| Formula | Case | Theory | Remark | Result |
|---|---|---|---|---|
| beta-Si3N4 (0001) surface, 6.0 NH2/nm² + 6.0 NH/nm² | reaction N-SiHCl2* + NH3 → N-SiHCl(NH2)* + HCl (co-reactant's ligand exchange; following N-H* + SiHCl3 → N-SiHCl2* + HCl; the grafted Si is bonded to one NH of the surface), cell cross-section 1.50 nm² parallel to the surface | transition-state theory on HSE06-D3(BJ)//r²SCAN+rVV10 | r2SCAN+rVV10 missed its lab check on barriers; the products lie above the transition state | log10 of the rate coefficient in s⁻¹ for crossing the barrier out of the adsorbed state at 300 °C 11.2; log10 of the rate coefficient in s⁻¹ for crossing the barrier out of the adsorbed state at 400 °C 11.6 |
| (001)-(2×1) surface of Si0.5Ge0.5 strained to silicon (−2.0%), hydrogen-terminated away from the reaction site | reaction Si2H6(g) → SiH3* + SiH3* (dissociative adsorption; SiH3 goes to the Si atom and SiH3 to the Ge atom) at the two atoms of one dimer (bare Si and bare Ge), cell cross-section 2.36 nm² parallel to the surface | transition-state theory on HSE06-D3(BJ)//r²SCAN+rVV10 | r2SCAN+rVV10 missed its lab check on barriers; one random arrangement of the alloy | log10 of the rate coefficient in s⁻¹ for crossing the barrier out of the adsorbed state at 800 °C 8.9; log10 of the rate coefficient in s⁻¹ for crossing the barrier out of the adsorbed state at 1000 °C 9.5 |